TASK predicts that Y-on-Hf substitutional defect near the amorphous HfO2/amorphous SiO2 heterointerface (0.1 Å from interface 2 in a-HfO2, coordinated by 7 O) (remark: one site in one model; shallow levels aren't counted) has an only stable charge state within the gap of amorphous HfO2 of -1 e.